Calculated properties

| Formula | Space group | Case | Theory | Remark | Result | measured |
|---|---|---|---|---|---|---|
| Na₂Ga₂GeS₆ | Fdd2, No. 43 | Pb on the Ge site (Pb_Ge), 1-in-4 replacement | MACE-MPA-0+D3(BJ) (machine-learned potential) | - | substitutional energy 1.55 eV | - |
| MoSi₇C₈ | I4̄m2, No. 119 | - | PBEsol+DMFT | - | largest paramagnetic-state d-shell local moment at long times 1.352 Bohr magnetons; largest unscreened (instantaneous) d-shell local moment 2.085 Bohr magnetons | - |
| InBi₂Te₄ | R3̄m, No. 166 | sheet, layer count 1 | DFT (LDA) | doubtful: it includes the strain energy of another functional's geometry | formation enthalpy -0.16 eV atom⁻¹ | - |
| chalcopyrite CuInS2 | I-42d | Ta substituting for In, 1 in 8 | SOGGA11-X | doubtful | calculated widest gap in the density of states around E_F 2.013 eV | undoped CuInS2 (chalcopyrite, I-42d): band gap 1.55 eV (direct) |
| Sr2TaNb4O9 | P4/mmm | Se substituting for O (next to 2 Ta), 1 in 18 | DFT-r2SCAN | doubtful | substitutional energy 4.22 eV | - |
| hcp Au | P63/mmc | (11-20) surface, 5.7 Å film | DFT-PBEsol | - | calculated energy gap 0.00 eV | bulk Au (Fm-3m): band gap 0 eV (a metal, no gap) |
| Ag₂Cu₃ | P4/nmm, No. 129 | - | vdW-DF-cx | - | N(E) within ~0.2 eV of E_F 0.304 states/eV per atom | - |
| Ra₂CuInO₄ | P4/mmm, No. 123 | Ga on the In site (Ga_In), 1-in-4 replacement | DFT-r2SCAN | - | lattice parameter along the a axis 4.187 Å; c lattice constant 8.152 Å; ⟨d⟩ from the doped site to its 6 NNs 2.072 Å; change in average atomic volume -2.849 % | - |
| TiV₂Si₆ | C222, No. 21 | - | DFT-PBEsol | - | compression modulus 176 GPa | - |
| YIn₇ | Fm3̄m, No. 225 | neutral In vacancy defect (Vac_In) (next to 10 In and 2 Y), periodic cell with 32 atoms | DFT-PBEsol | - | N(E) within ~0.4 eV of E_F 0.491 states/eV per atom | - |
| Au₆CuSn₁₂ | R3̄, No. 148 | (0001)-oriented surface, 7.6 Å slab | DFT-HSE06 | - | N(E) within ~0.2 eV of E_F 0.355 states/eV per atom | - |
| ZnO | P3m1 | Cd substituting for Zn (site 4 of 5), 1 in 15 | SG4 | doubtful: it includes the strain energy of another functional's geometry | substitutional energy 1.06 eV | - |